Compound & System & Method & Remark & Segregation energy from the film's middle (negative if favorable) [eV per Sr] \\
\hline
unsupported 6-cation-layer ZrO$_2$ (101) slab cleaved from the tetragonal P42/nmc phase & indices referred to a 3.6 × 3.6 × 5.2 Å cell, clean surfaces, 1 Sr substituting for Zr and 1 O vacancy per 45 Å² surface cell, dopants in the top cation layer & LDA on r2SCAN+rVV10 geometries & the same calculation in r2SCAN+rVV10 missed its lab check; the doped film is only metastable with the dopants in the middle & -1.993 \\
freestanding Hf$_{0.5}$Zr$_{0.5}$O$_2$ membrane with (-111) faces and 6 cation layers, derived from the monoclinic P21/c polymorph & Hf and Zr in alternate planes, bare, doped with 1 Sr for Hf and 1 O vacancy per 44 Å² cell, dopants in the outermost cation layer & LDA on r2SCAN+rVV10 geometries & the same calculation in r2SCAN+rVV10 missed its lab check & -2.542 \\